surface reaction Ni(CH₂CHCH₂)* ⟶ Ni* + CH₂CHCH₂* over Si-terminated NiSi₂ (111) bearing 7.8 Si per nm² of precoverage, in-plane cell area 1.15 nm² by rev-vdW-DF2 (remark: this method puts whole depositions too far uphill; the surface itself rearranges) → ΔE of reaction with adsorbates at infinite separation -0.34 eV
the reaction PtF3* → PtF2* + F* on Pt(111) by optB88-vdW//rev-vdW-DF2 (remark: this method puts whole depositions too far uphill) → ΔE of reaction with adsorbates at infinite separation 0.32 eV